DFT results

crystal  space group  method  remark  static dielectric constant
InHOS  P21/m  DFT-PBEsol  -  9.5
Ir2BiSbP2  P21  DFT-PBEsol  doubtful  33.7